r2SCAN+rVV10 run on CsKZnPH (Cmc2₁, orthorhombic) finished: magnetic moment = 0.00 μB/atom
r2SCAN run on Ba₄RuZn (R-3m, rhombohedral) finished: magnetic moment = 0.00 μB/atom
r2SCAN run on Ta₃Re₂C (P4₁32, cubic) finished: magnetic moment = 0.00 μB/atom
r2SCAN run on Tm₂RuAl (P4/mmm, tetragonal) (remark: 4f moments left out) finished: magnetic moment = 0.00 μB/atom
r2SCAN run on Zr₁₅N₁₆ (Im-3m, cubic) finished: magnetic moment = 0.00 μB/atom
r2SCAN+rVV10 run on SnWO4 (Pbcn) finished: magnetic moment = 0.00 μB/atom
r2SCAN run on Sc₂WAl₃ (P4₃32, cubic) finished: magnetic moment = 0.00 μB/atom
HSE06+D3 run on MgCuBi (F-43m, cubic) finished: magnetic moment = 0.00 μB/atom
r2SCAN run on Sc₂ZrO₅ (Cmcm, orthorhombic) finished: magnetic moment = 0.00 μB/atom
r2SCAN run on Ac₃Ru₄Ge₁₃ (Pm-3n, cubic) finished: magnetic moment = 0.00 μB/atom
r2SCAN run on Mo₃₆N₁₉ (Cm, monoclinic) finished: magnetic moment = 0.00 μB/atom
HSEsol run on bismuth orthoborate (BiBO₃) (P2₁2₁2₁, orthorhombic) finished: magnetic moment = 0.00 μB/atom
r2SCAN+rVV10 run on Ca₂BiI (I4₁/amd, tetragonal) finished: magnetic moment = 0.00 μB/atom
r2SCAN run on Pt₃AlGeSi (P2₁/c, monoclinic) finished: magnetic moment = 0.00 μB/atom
r2SCAN run on Hg3Au2Ir3Te6 (Cmcm) finished: magnetic moment = 0.00 μB/atom
HSE06 run on CaAg₂TiO₄ (C2/c, monoclinic) finished: magnetic moment = 0.00 μB/atom